Simulation summary

r2SCAN+rVV10 gives Ag1 Ga2 Li1 S4 [I4̄] a density ρ of 3.88 g/cc, an E_hull (compound itself excluded from the hull) of -1 meV atom⁻¹ and an atomization energy per atom of 3.80 eV per atom.
r2SCAN predicts that Cr1 Ga11 Nb18 [C2] has a density ρ of 8.22 g/cc, an E_hull (compound itself excluded from the hull) of 53 meV atom⁻¹, an atomization energy per atom of 5.37 eV per atom and a Fermi-level density of states of 0.41 per eV per atom.
r2SCAN+D4 predicts that gallium germanium telluride (GaGeTe) [R3̄m] has a density ρ of 5.30 g/cc, an E_hull (compound itself excluded from the hull) of 363 meV atom⁻¹ and a Fermi-level density of states of 0.32 per eV per atom. As measured, it has a density of 5.46 g/cm³ (rhombohedral, calculated from lattice parameters, X-ray).
r2SCAN predicts that Ge4 Mn12 N3 [P4/m] has a density ρ of 6.55 g/cc, an E_hull (compound itself excluded from the hull) of 7 meV atom⁻¹, an atomization energy per atom of 3.95 eV per atom and a Fermi-level density of states of 0.52 per eV per atom.
r2SCAN+rVV10 gives Cd6SiTe8 [F-43m] a density ρ of 5.69 g/cc, an E_hull (compound itself excluded from the hull) of 66 meV atom⁻¹ and an atomization energy per atom of 2.55 eV per atom.
r2SCAN gives MnCo3 [Pm-3m] a density ρ of 8.21 g/cc, an E_hull (compound itself excluded from the hull) of 141 meV atom⁻¹, an atomization energy per atom of 4.32 eV per atom and a Fermi-level density of states of 0.82 per eV per atom.
r2SCAN gives Ba4 Co1 Nb1 O8 [Cmmm] a density ρ of 6.21 g/cc, an E_hull (compound itself excluded from the hull) of -12 meV atom⁻¹ and an atomization energy per atom of 5.78 eV per atom.
r2SCAN+rVV10 predicts that Hf3 Sn1 [Cmcm] has a density ρ of 12.81 g/cc, an E_hull (compound itself excluded from the hull) of 29 meV atom⁻¹, an atomization energy per atom of 6.17 eV per atom and a Fermi-level density of states of 0.60 per eV per atom.
r2SCAN predicts that CePtSi2 [Cmcm] has a density ρ of 8.54 g/cc, an E_hull (compound itself excluded from the hull) of -20 meV atom⁻¹, an atomization energy per atom of 5.82 eV per atom and a Fermi-level density of states of 0.65 per eV per atom.
r2SCAN gives Al1 Dy1 Mn1 [Imma] a density ρ of 6.82 g/cc, an E_hull (compound itself excluded from the hull) of -16 meV atom⁻¹ and a Fermi-level density of states of 0.79 per eV per atom.
r2SCAN predicts that Sr3Ga2O6 [R3c] has a density ρ of 4.69 g/cc, an E_hull (compound itself excluded from the hull) of 19 meV atom⁻¹ and an atomization energy per atom of 5.20 eV per atom.
r2SCAN gives Mn10Ge3Si3 [Amm2] a density ρ of 6.66 g/cc, an E_hull (compound itself excluded from the hull) of 11 meV atom⁻¹, an atomization energy per atom of 3.89 eV per atom and a Fermi-level density of states of 0.37 per eV per atom.